Calculated properties

elementary step RhCl(CO)$_{2}$* → Rh(CO)$_{2}$* + Cl* on CH$_{3}$-covered Rh(111) with 6.0 preadsorbed CH$_{3}$ per nm², 1.01 nm² of surface per periodic cell by RPBE//rev-vdW-DF2 (remark: the layer rearranges into a higher form than its reference, and a lower one may exist; the search may have missed a lower arrangement of the layer; any barrier to entering the layer is left out) => energy of the transition state relative to the gas-phase reactant -0.65 eV
RP-type layered perovskite Ba$_{4}$Ti$_{3}$O$_{10}$, stress-free, space group Fmm2, the ideal Ruddlesden-Popper cell's axes a ≤ b by PBEsol (remark: the same calculation in PBEsol on the r2SCAN+rVV10 structure missed its lab check) => optical permittivity along a 5.64, optical permittivity along b 5.64, optical permittivity along c 5.65
non-crystalline SiO$_{2}$ with Si-CH$_{3}$ groups at 4.1 per nm², one impact of a neutral 15 eV Ar atom, along the surface normal, aiming point 0.1 Å from the uppermost Si atom, trajectory missing H 1.7 Å above the top by 1.28 Å and C 0.8 Å above the top by 1.40 Å, 0 K slab by r²SCAN molecular dynamics (remark: not checked against measurements; a longer run might end differently; one trajectory, not a mean; a learned potential made the glass) => number of the slab's bonds left broken 0.00
bare (111)-oriented Ir, band of the antisymmetric N-H stretch of NH2 bonded to two Ir (2 modes per cell) at the reacting site after the step N2H4 → NH2* + NH2* (N2H4 dissociates at its N-N bond), cell covering 1.0 square nanometres by r²SCAN+rVV10 (remark: the product may have lower forms) => mean length of the stretching bonds 1.016 Å, Cartesian force constant between the bond's two atoms (along the bond) 40.2 eV/Å²